Calculated properties

According to r2SCAN meta-GGA, Pt5Cu in P4/mmm has a phonon-induced electrical resistivity parallel to the basal plane at 300 K of 13.13 micro-ohm cm, a phonon-induced electrical resistivity in the c direction at 300 K of 16.72 micro-ohm cm, a λ of 0.579 and an electronic mean free path ℓ at 300 K of 5.409 nm.

At the HSE06 hybrid DFT level, Cl6 K3 Sc1 in R3̄ (under uniaxial strain of +2.4% in the [0001] direction) shows a calculated smallest direct gap of 5.869 eV, an E_strain of 1.011 meV per atom and a stress along the uniaxial loading direction (positive for tension) of 0.433 GPa.